According to HSE06 with spin–orbit coupling, hole carriers in BiSb3Te6 [R-3m] has a 600 K Seebeck coefficient when doped to 1e+21 carriers per cubic centimeter of 55 uV/K.
According to r2SCAN with spin–orbit coupling, intermetallic Fe2Ni3Rh4 [C2/m] has a MCA constant of 0.71 MJ/m³, a MAE of 0.10 meV per magnetic atom, a μ₀H_a of 1.5 T, a dimensionless magnetic hardness (κ) of 0.77 and an upper bound on (BH)_max of 302 kJ/m³.
According to r2SCAN with spin–orbit coupling, Co3Sn2 [Pnma] has a MCA constant of 0.48 MJ/m³, a MAE of 0.077 meV per magnetic atom, a μ₀H_a of 1.9 T, a dimensionless magnetic hardness (κ) of 1.21 and an upper bound on (BH)_max of 82 kJ/m³.
According to r2SCAN+rVV10 and r2SCAN, copper magnesium tin telluride (Cu2MgSnTe4) [I-42m] has a hole effective mass including the polaron correction of 0.56 m_e.
At the r²SCAN level, TiV2Au [Ama2] shows an absolute value of the nuclear quadrupole coupling constant of gold of 15.8 MHz and a position of the highest-frequency peak in the gold NQR spectrum of 9.11 MHz.
At the r²SCAN level, the 193Ir nuclear gamma resonance (NGR) spectrum of intermetallic Ni2RhIr2 [P-3m1] shows a ΔEQ(Ir) of 0.85 mm/s, an electric field gradient Vzz at Ir of 5.52 ×10²¹ V/m² and an EFG asymmetry (Ir) of 0.00.
According to r²SCAN, ruthenium aluminum arsenide (Ru6Al5As) [Immm] has a minimum principal-axis bare plasma energy ħω_p,min of 5.08 eV, a lowest-energy plasmon of 23.19 eV and a width of the hyperbolic region of 0.00 eV.
At the r2SCAN with HSE06 band edges level, Cl on O's site in 2H-BaNiO3 [P63/mmc] (in the growth that favours it most) (remark: further charges may be stable) shows a formation energy (charge +1, Fermi level at VBM) of 0.16 eV.
At the r2SCAN+rVV10 shifted to the HSE06 gap level, cesium palladium iodide (Cs2PdI6) [I4/mmm] shows a refractive index n (λ = 589 nm) of 2.66.
According to r²SCAN, Ba2IrO4 [I41/acd] has a Curie temperature of 94 K, a magnon bandwidth of 604 meV, a spin-wave stiffness constant D of 129 meV Å² and an exchange constant A of 0.45 pJ/m.
According to r²SCAN, hafnium tin oxide (HfSnO4) [I-4m2] has a Kurtz–Perry effective second-harmonic generation coefficient dKP of 0.10 pm/V, a maximum second-order NLO coefficient d for co-polarized fundamental and SH waves of 0.13 pm/V and a Miller coefficient of 0.004 pm/V.
At the r2SCAN with spin–orbit coupling level, iron cobalt ruthenium phosphide (Fe2CoRuP2) [Pmc2_1] shows a Co orbital moment for magnetization along the a axis of 0.013 μB, a Ru orbital moment for magnetization along the a axis of 0.004 μB, an orbital magnetic moment of cobalt with spins along c of 0.013 μB and an orbital magnetic moment of ruthenium with spins along c of 0.013 μB.
At the HSE06 with spin–orbit coupling level, holes in CaC2-III [C2/m] shows a peak thermoelectric power factor per relaxation time at 300 K of 25 ×10¹⁰ W/(m K² s), a peak thermoelectric power factor per relaxation time at 600 K of 39 ×10¹⁰ W/(m K² s) and a peak thermoelectric power factor per relaxation time at 900 K of 44 ×10¹⁰ W/(m K² s).
According to r²SCAN, intermetallic Co2IrAl4 [R-3m] has an absolute value of the nuclear quadrupole coupling constant of iridium of 39.2 MHz and a position of the highest-frequency peak in the iridium NQR spectrum of 19.6 MHz.
At the r²SCAN level, the 193Ir Mössbauer spectrum of Ni12IrGe3 [P4/mmm] shows a ΔEQ(Ir) of -0.80 mm/s, an electric field gradient Vzz at Ir of -5.22 ×10²¹ V/m² and an EFG asymmetry (Ir) of 0.00.
At the r2SCAN shifted to the HSE06 gap level, thallium iron sulfide (Tl2Fe3S4) [Ibam] shows a refractive index along the a axis at 589 nm of 3.12, a RI at 589 nm (along b) of 3.51 and a refractive index at 589 nm for light polarized along c of 3.00.
According to r2SCAN+U, intermetallic EuCo2Al9 [P6/mmm] has a Curie–Weiss temperature of -9.9 K.
According to r2SCAN+rVV10 with HSE06 band edges, F on O's site in C16H6O8Pb2 [C2/m] (site 8j at 0.2 0.19 0.79, in equilibrium with the phases into which the crystal would decompose) has a formation energy (charge +1, Fermi level at VBM) of 0.10 eV.
At the r2SCAN+rVV10 level, In5As3Se3 [Pmm2] shows a root-mean-square displacement of In along one axis at 0 K of 0.043 Å, a root-mean-square displacement of As along one axis at 0 K of 0.044 Å and a root-mean-square displacement of Se along one axis at 0 K of 0.049 Å.
According to r2SCAN with HSE06 band edges, Ba on Hf's site in Ba2Hf3O8 [C2/m] (site 4h at 0 0.26 0.5, in the growth that favours it most) has a formation energy (charge -1, Fermi level at VBM) of 5.87 eV and a formation energy (charge -2, Fermi level at VBM) of 7.54 eV.
According to r²SCAN, Y3Au2Zn2Si4 [Immm] has an electric field gradient Vzz at Au of 15.8 ×10²¹ V/m², an EFG asymmetry (Au) of 0.30, an absolute value of the nuclear quadrupole coupling constant of gold of 208 MHz and a position of the highest-frequency peak in the gold NQR spectrum of 106 MHz.
At the r²SCAN level, intermetallic Ba8RhPdAu2 [P2/m] shows an electric field gradient Vzz at Au of 7.37 ×10²¹ V/m², an EFG asymmetry (Au) of 0.44, an absolute value of the nuclear quadrupole coupling constant of gold of 97.4 MHz and a position of the highest-frequency peak in the gold NQR spectrum of 50.3 MHz.
At the r2SCAN+rVV10 with HSE06 band edges level, a chromium atom occupying an antimony lattice site in stibnite Sb2S3 (crystallographic site 4c, frac. coords. [0.35, 0.25, 0.97]) shows an emission linewidth at 300 K for hole capture by the -1 charge state of 0.41 eV.
At the r²SCAN level, barium iron niobium oxide (Ba3Fe2NbO9) [P-3m1] shows a Curie–Weiss temperature of 172 K.
According to r²SCAN, intermetallic Ti5Co4Au [P4/mmm] has an electric field gradient Vzz at Au of -13.2 ×10²¹ V/m², an EFG asymmetry (Au) of 0.00, an absolute value of the nuclear quadrupole coupling constant of gold of 174 MHz and a position of the highest-frequency peak in the gold NQR spectrum of 87.1 MHz.
According to r²SCAN, intermetallic Sr2IrSn6 [Amm2] has an electric field gradient Vzz at Ir of -13.3 ×10²¹ V/m², an EFG asymmetry (Ir) of 0.53, an absolute value of the nuclear quadrupole coupling constant of iridium of 262 MHz and a position of the highest-frequency peak in the iridium NQR spectrum of 137 MHz.
At the r2SCAN with HSE06 band edges level, an aluminum atom occupying a zirconium lattice site in barium zirconium oxide (BaZrO3) [R-3c] (growth conditions giving the lowest defect formation energy) shows a midgap formation energy of 0.42 eV.
At the r²SCAN level, Cu2PO4 [P-1] (evaluated at temperature T = 300 K) shows a phonon frequency at which cumulative κ_lat reaches 50% of the total of 78 cm-1.
At the r2SCAN+U level, CoP2O7 [P-1] shows an electric field gradient Vzz at Co of 12.6 ×10²¹ V/m², an EFG asymmetry (Co) of 0.01, an absolute value of the nuclear quadrupole coupling constant of cobalt of 128 MHz and a position of the highest-frequency peak in the cobalt NQR spectrum of 27.5 MHz.
According to r²SCAN, the 197Au nuclear gamma resonance (NGR) spectrum of intermetallic TiIrAu [C2/m] has a ΔEQ(Au) of 1.07 mm/s, an electric field gradient Vzz at Au of 9.25 ×10²¹ V/m² and an EFG asymmetry (Au) of 0.77.
According to HSE06 with spin–orbit coupling, hole carriers in AgRhGeS4 [Imma] has a 300 K Seebeck coefficient when doped to 1e+18 carriers per cubic centimeter of 586 uV/K, a 300 K Seebeck coefficient when doped to 1e+19 carriers per cubic centimeter of 390 uV/K, a 300 K Seebeck coefficient when doped to 1e+20 carriers per cubic centimeter of 212 uV/K and a 300 K Seebeck coefficient when doped to 1e+21 carriers per cubic centimeter of 94 uV/K.
According to r2SCAN with spin–orbit coupling, intermetallic FeRhPt2 [I4/mmm] has an orbital magnetic moment of iron with spins along c of 0.066 μB, an orbital magnetic moment of rhodium with spins along c of 0.071 μB, an orbital magnetic moment of platinum with spins along c of 0.078 μB, a Fe orbital moment for magnetization along the a axis of 0.088 μB, a Rh orbital moment for magnetization along the a axis of 0.039 μB and a Pt orbital moment for magnetization along the a axis of 0.092 μB.